We ran DFT-r2SCAN on Li2PtAl (No. 216) and found that its net spin moment is 0.00 μB per atom.

When NiPd2 (No. 139) is calculated with DFT-r2SCAN, the net spin moment is 0.54 μB per atom.

We ran DFT-r2SCAN on La4Ga3Ge (No. 25) (remark: the magnetic order is undecided) and found that its net spin moment is 0.18 μB per atom.

When Ge2Te3 (No. 162) is calculated with r2SCAN+rVV10, the net spin moment is 0.00 μB per atom.